Computed values

The (B(Al)–Li(Al)) defect complex in aluminum nitride (q = -2) was studied in DFT-r2SCAN (remark: such values missed their lab check, which had only other elements), where its initial-state ΔE_B(Al 2p), defective minus perfect crystal, for a single atom 2.5 Å from the defect centre (lower signed value of 2 site types there) equals -1.12 eV, its initial-state Al 2p core-level shift (CLS, binding-energy scale) from pristine bulk for one atom in the shell 2.5 Å from the defect center, higher in value of the shell's 2 site classes equals -1.00 eV, its initial-state ΔE_B(Al 2p), defective minus perfect crystal, for a single atom 2.6 Å from the defect centre (lower signed value of 2 site types there) equals -1.14 eV, its initial-state Al 2p core-level shift (CLS, binding-energy scale) from pristine bulk for one atom in the shell 2.6 Å from the defect center, higher in value of the shell's 2 site classes equals -0.98 eV, its Al 2p core-electron binding energy shift ΔCEBE referenced to defect-free bulk (initial-state model, mean of 2 atoms at a distance of 3.4 Å from the defect centre) equals -1.16 eV and its Al 2p core-electron binding energy shift ΔCEBE referenced to defect-free bulk (initial-state model, mean of 3 atoms at a distance of 4.0 Å from the defect centre) equals -0.65 eV.